DFT results

Compound & Symmetry & System & Functional & Result & observed \\
\hline
GeSe & - & ultrathin sheet, uniaxial Δa/a0 = +1.6%, with a the shortest lattice vector & DFT-LDA & direction-averaged hole mass mh (harmonic mean) 0.123 m_0 & - \\
Al2AsIn6P7 & P3m1, #156 & - & DFT-LDA & direction-averaged hole mass mh (harmonic mean) 0.195 m_0 & - \\
ZrWO5 & Pm & - & r²SCAN & direction-averaged hole mass mh (harmonic mean) 1.939 m_0 & - \\
lonsdaleite Si & - & ε_[0001] = +1.6%, uniaxial & r²SCAN & direction-averaged hole mass mh (harmonic mean) 0.263 m_0; E_strain 3.426 meV/atom; applied uniaxial stress (σ > 0 for tension) 3.394 GPa & unstrained Si (phase not stated): hole mass 0.16 m_e (lowest hole mass) \\